DFT results

3-layer-thick H-MoTe2 film stacked AbA-CaC-AbA, stacking read from the bottom up, capitals denote anions, perpendicular displacement field D/ε0, positive from bottom to top, ions clamped, steps taken as upper minus lower vacuum with the bare field's potential drop subtracted; rev-vdW-DF2 (remark: not checked against measurements); electrostatic potential step at 2 V/nm: 3839.7 mV